First-principles data

| Crystal | Space group | System | Method | Remark | Result |
|---|---|---|---|---|---|
| B2 PdAl | - | Nb_Al defect, 1 out of 16 | DFT-PBEsol | - | density of electronic states g(E) within roughly 0.4 eV on either side of the Fermi level 0.445 states/eV per atom |
| TaMo15 | Pm-3m | neutral Mo vacancy (site 2 of 4), 32-atom cell | DFT (r2SCAN) | - | density of electronic states g(E) within roughly 0.4 eV on either side of the Fermi level 0.576 states/eV per atom |
| Y3PdZn3Si2 | No. 157 | neutral V_Si defect, 27-site supercell | DFT-PBEsol | - | density of electronic states g(E) within roughly 0.4 eV on either side of the Fermi level 0.489 states/eV per atom |
| MgNi5P2 | Immm | - | DFT (LDA) | - | density of electronic states g(E) within roughly 0.4 eV on either side of the Fermi level 0.567 states/eV per atom |
| Pt5Se8Te2 | P-3m1 | neutral Pt interstitial, 45-atom cell | r2SCAN+D3(BJ)+SOC | - | density of electronic states g(E) within roughly 0.4 eV on either side of the Fermi level 0.293 states/eV per atom |
| CaMnIn4Se8 | No. 160 | As_Se defect (next to 4 In), 1 out of 16 | DFT-PBEsol | - | density of electronic states g(E) within roughly 0.4 eV on either side of the Fermi level 0.186 states/eV per atom; spin polarisation in the vicinity of the Fermi level 61.39 %; total spin magnetic moment of the cell 8.886 μB; maximum atom-resolved spin moment 4.074 μB |
| Sr6IrRh | No. 38 | neutral V_Sr defect (site 4 of 4), 24-site supercell | mTASK | - | density of electronic states g(E) within roughly 0.4 eV on either side of the Fermi level 0.502 states/eV per atom |
| T′-lanthanum cuprate | No. 139 | Au_Cu defect, 1 out of 5 | DFT-PBEsol | doubtful: the average over energy may be far from the value at the Fermi level itself, and can even change the other way | density of electronic states g(E) within roughly 0.4 eV on either side of the Fermi level 0.143 states/eV per atom |
| V2NbTa2C5 | No. 166 | neutral antisite vanadium on the tantalum sublattice, 40-site supercell | r2SCAN+SOC | doubtful: the cells may differ in a second way, such as a distortion that only some of them made, so their differences needn't come from the stated change | density of electronic states g(E) within roughly 0.4 eV on either side of the Fermi level 0.402 states/eV per atom |
| LaZnIn | No. 157 | Ga_Zn defect (next to 3 In and 6 La), 1 out of 9 | DFT-PBEsol | - | density of electronic states g(E) within roughly 0.4 eV on either side of the Fermi level 0.682 states/eV per atom |
| W2As3 | No. 12 | - | BLYP | - | density of electronic states g(E) within roughly 0.4 eV on either side of the Fermi level 0.382 states/eV per atom |
| Zr4N3 | No. 65 | - | MS1 | - | density of electronic states g(E) within roughly 0.4 eV on either side of the Fermi level 0.382 states/eV per atom |
| Ag3GeS4 | No. 121 | neutral He_i defect, 32-site supercell | mBEEF | - | density of electronic states g(E) within roughly 0.4 eV on either side of the Fermi level 0.529 states/eV per atom |
| Sr3Pt8Zn | No. 8 | neutral V_Pt defect (site 1 of 4), 36-site supercell | DFT-PBEsol | - | density of electronic states g(E) within roughly 0.4 eV on either side of the Fermi level 0.485 states/eV per atom |
| CaYPt4Sn2 | No. 187 | - | DFT (LDA) | - | density of electronic states g(E) within roughly 0.4 eV on either side of the Fermi level 0.489 states/eV per atom |
| TiSn2PtSe8 | No. 10 | - | r2SCAN+rVV10+SOC | - | density of electronic states g(E) within roughly 0.4 eV on either side of the Fermi level 0.235 states/eV per atom |
| Mo4BSi | No. 124 | - | DFT (r2SCAN) | - | density of electronic states g(E) within roughly 0.4 eV on either side of the Fermi level 0.667 states/eV per atom |
| W3Au | No. 223 | - | r2SCAN+SOC | - | density of electronic states g(E) within roughly 0.4 eV on either side of the Fermi level 0.697 states/eV per atom |
| HfMoN | No. 156 | neutral V_N defect, 27-site supercell | DFT (LDA) | - | density of electronic states g(E) within roughly 0.4 eV on either side of the Fermi level 0.437 states/eV per atom |
| Pd4Co3NiGe4 | No. 121 | - | MS-PBEl | - | density of electronic states g(E) within roughly 0.4 eV on either side of the Fermi level 0.495 states/eV per atom; spin polarisation in the vicinity of the Fermi level -51.49 %; maximum atom-resolved spin moment 1.295 μB |
| Ir3S8 | No. 148 | - | DFT (r2SCAN) | - | density of electronic states g(E) within roughly 0.4 eV on either side of the Fermi level 0.232 states/eV per atom |
| TiRhCu4 | F-43m | - | SG4 | - | density of electronic states g(E) within roughly 0.4 eV on either side of the Fermi level 0.644 states/eV per atom |
| Si4C3Ge | No. 6 | neutral C_Si defect (next to 3 C and 1 Ge), 32-site supercell | DFT-PBEsol | doubtful: a reported test of magnetic order or of stability may not show what is said of it | density of electronic states g(E) within roughly 0.4 eV on either side of the Fermi level 0.092 states/eV per atom |
| Pt5Ni2Si | No. 55 | neutral V_Pt defect (next to 4 Ni, 6 Pt and 2 Si), 32-site supercell | r2SCAN+rVV10 | - | density of electronic states g(E) within roughly 0.4 eV on either side of the Fermi level 0.701 states/eV per atom; spin polarisation in the vicinity of the Fermi level -44.82 %; total spin magnetic moment of the cell 10.69 μB; maximum atom-resolved spin moment 1.104 μB |
| MoFe4 | No. 2 | - | r2SCAN+rVV10 | doubtful | density of electronic states g(E) within roughly 0.4 eV on either side of the Fermi level 0.589 states/eV per atom; spin polarisation in the vicinity of the Fermi level -3.60 %; maximum atom-resolved spin moment 2.574 μB |
| Ti4GeC2S | No. 38 | - | DFT (r2SCAN) | - | density of electronic states g(E) within roughly 0.4 eV on either side of the Fermi level 0.372 states/eV per atom |
| NbMo3S4Se4 | No. 25 | - | HLE17 | - | density of electronic states g(E) within roughly 0.4 eV on either side of the Fermi level 0.364 states/eV per atom |
| LaYP2 | No. 166 | Se_P defect, 7.14% Se-doped | r2SCAN-L | - | density of electronic states g(E) within roughly 0.4 eV on either side of the Fermi level 0.131 states/eV per atom |
| Mg3La4Ge | P4/mmm | Pb substituting for Mg (14-fold site), 1 in 12 | mBEEF | - | density of electronic states g(E) within roughly 0.4 eV on either side of the Fermi level 0.877 states/eV per atom |
| Ir3CuZn4 | I4/mmm | Li substituting for Zn, 12.5% Li | SOGGA | - | density of electronic states g(E) within roughly 0.4 eV on either side of the Fermi level 0.516 states/eV per atom |
| iridium trioxide | No. 167 | - | DFT (LDA) | - | density of electronic states g(E) within roughly 0.4 eV on either side of the Fermi level 0.549 states/eV per atom |
| Ca5Ir3O12 | No. 189 | Pb_Ca defect (6-fold site), 1 out of 10 | DFT (r2SCAN) | - | density of electronic states g(E) within roughly 0.4 eV on either side of the Fermi level 0.468 states/eV per atom |